{"formula": "Tl2Ag2SnTe4", "sg": "#42", "xc": "AMSET without the carriers' screening of phonons (r²SCAN's bands fitted to HSE06's, with spin-orbit coupling)", "mobility of holes at 600 K by AMSET [cm²/(V s)]": 12, "peak power factor with holes at 600 K by AMSET [μW/(cm K²)]": 4.2, "Seebeck coefficient with 10¹⁹ holes per cm³ at 600 K by AMSET [μV/K]": 324, "peak figure of merit with holes at 600 K for an assumed lattice": 0.19, "mobility of holes at 600 K by AMSET along the second-best axis [cm²/(V s)]": 5, "rate at which polar phonons scatter holes in the pure crystal at 600 K [per ps]": 256.0}
{"formula": "BeCdSi2As4", "sg": "#82", "case": "temperature: 600, bands: hse06, carriers: holes, doping: 19", "xc": "AMSET without the carriers' screening of phonons (r²SCAN's bands fitted to HSE06's, without spin-orbit coupling)", "mobility of holes at 600 K by AMSET [cm²/(V s)]": 112, "mobility of holes at 600 K by AMSET along the second-best axis [cm²/(V s)]": 115, "share of polar phonons in the pure crystal's scattering of holes at 600 K [%]": 85, "rate at which polar phonons scatter holes in the pure crystal at 600 K [per ps]": 29.1, "mobility with 10¹⁹ holes per cm³ at 600 K by AMSET [cm²/(V s)]": 65, "conductivity with 10¹⁹ holes per cm³ at 600 K by AMSET [S/cm]": 104}
{"formula": "Cu2InAlTe4", "sg": "#82", "xc": "AMSET without the carriers' screening of phonons (r²SCAN's bands fitted to HSE06's, with spin-orbit coupling)", "mobility of holes at 600 K by AMSET [cm²/(V s)]": 69, "peak power factor with holes at 600 K by AMSET [μW/(cm K²)]": 24.0, "Seebeck coefficient with 10¹⁹ holes per cm³ at 600 K by AMSET [μV/K]": 366, "peak figure of merit with holes at 600 K for an assumed lattice": 0.83, "mobility of holes at 600 K by AMSET along the second-best axis [cm²/(V s)]": 66, "rate at which polar phonons scatter holes in the pure crystal at 600 K [per ps]": 45.3}
{"formula": "MgZnTeS", "sg": "#160", "xc": "AMSET without the carriers' screening of phonons (r²SCAN's bands fitted to HSE06's, with spin-orbit coupling)", "mobility of holes at 600 K by AMSET [cm²/(V s)]": 32, "peak power factor with holes at 600 K by AMSET [μW/(cm K²)]": 7.2, "Seebeck coefficient with 10¹⁹ holes per cm³ at 600 K by AMSET [μV/K]": 325, "peak figure of merit with holes at 600 K for an assumed lattice": 0.35, "mobility of holes at 600 K by AMSET along the second-best axis [cm²/(V s)]": 47, "rate at which polar phonons scatter holes in the pure crystal at 600 K [per ps]": 133.5}
{"formula": "CaPb2O3", "sg": "#62", "xc": "AMSET without the carriers' screening of phonons (r²SCAN's bands fitted to HSE06's, with spin-orbit coupling)", "mobility of holes at 600 K by AMSET [cm²/(V s)]": 1, "peak power factor with holes at 600 K by AMSET [μW/(cm K²)]": 2.6, "Seebeck coefficient with 10¹⁹ holes per cm³ at 600 K by AMSET [μV/K]": 483, "peak figure of merit with holes at 600 K for an assumed lattice": 0.14, "mobility of holes at 600 K by AMSET along the second-best axis [cm²/(V s)]": 1, "rate at which polar phonons scatter holes in the pure crystal at 600 K [per ps]": 577.5}
{"formula": "Mg2NbN3", "sg": "#15", "xc": "AMSET without the carriers' screening of phonons (r²SCAN's bands fitted to HSE06's, with spin-orbit coupling)", "mobility of holes at 600 K by AMSET [cm²/(V s)]": 13, "peak power factor with holes at 600 K by AMSET [μW/(cm K²)]": 2.8, "Seebeck coefficient with 10¹⁹ holes per cm³ at 600 K by AMSET [μV/K]": 301, "peak figure of merit with holes at 600 K for an assumed lattice": 0.15, "mobility of holes at 600 K by AMSET along the second-best axis [cm²/(V s)]": 13, "rate at which polar phonons scatter holes in the pure crystal at 600 K [per ps]": 182.6}
{"formula": "Cd2ZnSe3", "sg": "Cc", "xc": "AMSET without the carriers' screening of phonons (r²SCAN's bands fitted to HSE06's, with spin-orbit coupling)", "mobility of holes at 600 K by AMSET [cm²/(V s)]": 12, "peak power factor with holes at 600 K by AMSET [μW/(cm K²)]": 9.1, "Seebeck coefficient with 10¹⁹ holes per cm³ at 600 K by AMSET [μV/K]": 410, "peak figure of merit with holes at 600 K for an assumed lattice": 0.40, "mobility of holes at 600 K by AMSET along the second-best axis [cm²/(V s)]": 12, "rate at which polar phonons scatter holes in the pure crystal at 600 K [per ps]": 169.9}
{"formula": "SrBiO3", "sg": "P21/c", "xc": "AMSET without the carriers' screening of phonons (r²SCAN's bands fitted to HSE06's, with spin-orbit coupling)", "mobility of holes at 600 K by AMSET [cm²/(V s)]": 6, "peak power factor with holes at 600 K by AMSET [μW/(cm K²)]": 9.5, "Seebeck coefficient with 10¹⁹ holes per cm³ at 600 K by AMSET [μV/K]": 473, "peak figure of merit with holes at 600 K for an assumed lattice": 0.42, "mobility of holes at 600 K by AMSET along the second-best axis [cm²/(V s)]": 7, "rate at which polar phonons scatter holes in the pure crystal at 600 K [per ps]": 352.9}